First-principles data

LaMgAl in Imma was studied in r²SCAN, where its plasma frequency equals 3.81 eV, its rms Fermi velocity equals 5.43 ×10⁵ m/s, its resistivity times mean free path equals 19.6 ×10⁻¹⁶ Ω m², its lowest plasma frequency equals 3.03 eV, its highest plasma frequency equals 4.18 eV and its resistivity times mean free path along best axis equals 16.6 ×10⁻¹⁶ Ω m².
Within r²SCAN, LaAg4In2 in I4/mmm is found to have a plasma frequency of 4.30 eV, a rms Fermi velocity of 6.34 ×10⁵ m/s, a resistivity times mean free path of 18.0 ×10⁻¹⁶ Ω m², a lowest plasma frequency of 4.17 eV, a highest plasma frequency of 4.56 eV and a resistivity times mean free path along best axis of 16.2 ×10⁻¹⁶ Ω m².
Within r²SCAN, SrNi2Rh in #59 is found to have a plasma frequency of 2.35 eV, a rms Fermi velocity of 2.04 ×10⁵ m/s, a resistivity times mean free path of 22.8 ×10⁻¹⁶ Ω m², a lowest plasma frequency of 0.95 eV, a highest plasma frequency of 2.91 eV and a resistivity times mean free path along best axis of 14.2 ×10⁻¹⁶ Ω m².
Sc5Rh4Si6 in Immm was studied in r²SCAN, where its plasma frequency equals 2.59 eV, its rms Fermi velocity equals 3.14 ×10⁵ m/s, its resistivity times mean free path equals 24.8 ×10⁻¹⁶ Ω m², its lowest plasma frequency equals 1.48 eV, its highest plasma frequency equals 3.64 eV and its resistivity times mean free path along best axis equals 13.2 ×10⁻¹⁶ Ω m².
Within r²SCAN, MnRh2Te2Se2 in #12 is found to have a plasma frequency of 0.74 eV, a rms Fermi velocity of 2.63 ×10⁵ m/s, a resistivity times mean free path of 259 ×10⁻¹⁶ Ω m², a lowest plasma frequency of 0.61 eV, a highest plasma frequency of 0.87 eV and a resistivity times mean free path along best axis of 188 ×10⁻¹⁶ Ω m².
Within r²SCAN, Sr3CaAu4 in Im-3m is found to have a plasma frequency of 5.82 eV, a rms Fermi velocity of 7.14 ×10⁵ m/s and a resistivity times mean free path of 11.0 ×10⁻¹⁶ Ω m².
BaCa2Mg2Ga2 in #166 was studied in r²SCAN, where its plasma frequency equals 1.98 eV, its rms Fermi velocity equals 3.55 ×10⁵ m/s, its resistivity times mean free path equals 49.7 ×10⁻¹⁶ Ω m², its lowest plasma frequency equals 1.79 eV, its highest plasma frequency equals 2.07 eV and its resistivity times mean free path along best axis equals 44.3 ×10⁻¹⁶ Ω m².
CaMnGa3 in #119 was studied in r²SCAN, where its plasma frequency equals 3.65 eV, its rms Fermi velocity equals 6.08 ×10⁵ m/s, its resistivity times mean free path equals 25.3 ×10⁻¹⁶ Ω m², its lowest plasma frequency equals 1.42 eV, its highest plasma frequency equals 4.36 eV and its resistivity times mean free path along best axis equals 18.3 ×10⁻¹⁶ Ω m².
Within r²SCAN, SrCa8Rh2 in C2/m is found to have a plasma frequency of 2.62 eV, a rms Fermi velocity of 3.63 ×10⁵ m/s, a resistivity times mean free path of 28.2 ×10⁻¹⁶ Ω m², a lowest plasma frequency of 2.26 eV, a highest plasma frequency of 2.84 eV and a resistivity times mean free path along best axis of 24.9 ×10⁻¹⁶ Ω m².
Within r²SCAN, antiperovskite Mn3IrN in #221 is found to have a plasma frequency of 3.25 eV, a rms Fermi velocity of 3.93 ×10⁵ m/s and a resistivity times mean free path of 20.8 ×10⁻¹⁶ Ω m².
BiPt2O4 in #88 was studied in r²SCAN, where its plasma frequency equals 2.49 eV, its rms Fermi velocity equals 3.20 ×10⁵ m/s, its resistivity times mean free path equals 31.6 ×10⁻¹⁶ Ω m², its lowest plasma frequency equals 0.63 eV, its highest plasma frequency equals 3.02 eV and its resistivity times mean free path along best axis equals 22.6 ×10⁻¹⁶ Ω m².
Zr2FeRh in #123 was studied in r²SCAN, where its plasma frequency equals 4.49 eV, its rms Fermi velocity equals 4.86 ×10⁵ m/s, its resistivity times mean free path equals 12.6 ×10⁻¹⁶ Ω m², its lowest plasma frequency equals 4.15 eV, its highest plasma frequency equals 4.64 eV and its resistivity times mean free path along best axis equals 11.4 ×10⁻¹⁶ Ω m².
KMnHfS3 in #63 was studied in r²SCAN, where its plasma frequency equals 2.18 eV, its rms Fermi velocity equals 4.41 ×10⁵ m/s, its resistivity times mean free path equals 47.7 ×10⁻¹⁶ Ω m², its lowest plasma frequency equals 0.29 eV, its highest plasma frequency equals 3.11 eV and its resistivity times mean free path along best axis equals 24.8 ×10⁻¹⁶ Ω m².
Within r²SCAN, YNi4Cu8 in #139 is found to have a plasma frequency of 3.83 eV, a rms Fermi velocity of 3.84 ×10⁵ m/s, a resistivity times mean free path of 14.1 ×10⁻¹⁶ Ω m², a lowest plasma frequency of 3.80 eV, a highest plasma frequency of 3.84 eV and a resistivity times mean free path along best axis of 13.6 ×10⁻¹⁶ Ω m².
CeNiP in #194 was studied in r²SCAN, where its plasma frequency equals 1.14 eV, its rms Fermi velocity equals 1.10 ×10⁵ m/s, its resistivity times mean free path equals 57.2 ×10⁻¹⁶ Ω m², its lowest plasma frequency equals 0.71 eV, its highest plasma frequency equals 1.30 eV and its resistivity times mean free path along best axis equals 47.4 ×10⁻¹⁶ Ω m².
Within r²SCAN, RhPdAgSn in F-43m is found to have a plasma frequency of 6.00 eV, a rms Fermi velocity of 6.23 ×10⁵ m/s and a resistivity times mean free path of 9.76 ×10⁻¹⁶ Ω m².
Within r²SCAN, La6CoCu2 in #14 is found to have a plasma frequency of 1.96 eV, a rms Fermi velocity of 2.16 ×10⁵ m/s, a resistivity times mean free path of 30.1 ×10⁻¹⁶ Ω m², a lowest plasma frequency of 1.76 eV, a highest plasma frequency of 2.18 eV and a resistivity times mean free path along best axis of 24.5 ×10⁻¹⁶ Ω m².
SrLa2Ni in #160 was studied in r²SCAN, where its plasma frequency equals 2.37 eV, its resistivity times mean free path equals 27.5 ×10⁻¹⁶ Ω m², its lowest plasma frequency equals 2.06 eV, its highest plasma frequency equals 2.51 eV, its resistivity times mean free path along best axis equals 25.1 ×10⁻¹⁶ Ω m² and its resistivity times mean free path along worst axis equals 33.9 ×10⁻¹⁶ Ω m².
Within r²SCAN, NiIr3Ge4 in #6 is found to have a plasma frequency of 3.70 eV, a rms Fermi velocity of 5.18 ×10⁵ m/s, a resistivity times mean free path of 20.3 ×10⁻¹⁶ Ω m², a lowest plasma frequency of 1.97 eV, a highest plasma frequency of 5.42 eV and a resistivity times mean free path along best axis of 10.3 ×10⁻¹⁶ Ω m².
MoRhPt4 in #12 was studied in r²SCAN, where its plasma frequency equals 4.54 eV, its rms Fermi velocity equals 3.12 ×10⁵ m/s, its resistivity times mean free path equals 8.16 ×10⁻¹⁶ Ω m², its lowest plasma frequency equals 4.13 eV, its highest plasma frequency equals 5.04 eV and its resistivity times mean free path along best axis equals 7.02 ×10⁻¹⁶ Ω m².
Within r²SCAN, Ta4GaSiC2 in #187 is found to have a plasma frequency of 4.31 eV, a rms Fermi velocity of 5.52 ×10⁵ m/s, a resistivity times mean free path of 16.0 ×10⁻¹⁶ Ω m², a lowest plasma frequency of 2.89 eV, a highest plasma frequency of 4.87 eV and a resistivity times mean free path along best axis of 12.6 ×10⁻¹⁶ Ω m².
Within r²SCAN, Ni5Pt6Sn in #71 is found to have a plasma frequency of 4.79 eV, a rms Fermi velocity of 3.56 ×10⁵ m/s, a resistivity times mean free path of 10.7 ×10⁻¹⁶ Ω m², a lowest plasma frequency of 4.55 eV, a highest plasma frequency of 5.06 eV and a resistivity times mean free path along best axis of 10.2 ×10⁻¹⁶ Ω m².
Ir2FeSi in #123 was studied in r²SCAN, where its plasma frequency equals 4.97 eV, its rms Fermi velocity equals 6.30 ×10⁵ m/s, its resistivity times mean free path equals 14.0 ×10⁻¹⁶ Ω m², its lowest plasma frequency equals 2.10 eV, its highest plasma frequency equals 5.91 eV and its resistivity times mean free path along best axis equals 9.89 ×10⁻¹⁶ Ω m².
Mo2Be3B2 in C2/m was studied in r²SCAN, where its plasma frequency equals 3.81 eV, its rms Fermi velocity equals 4.53 ×10⁵ m/s, its resistivity times mean free path equals 16.4 ×10⁻¹⁶ Ω m², its lowest plasma frequency equals 3.31 eV, its highest plasma frequency equals 4.06 eV and its resistivity times mean free path along best axis equals 14.8 ×10⁻¹⁶ Ω m².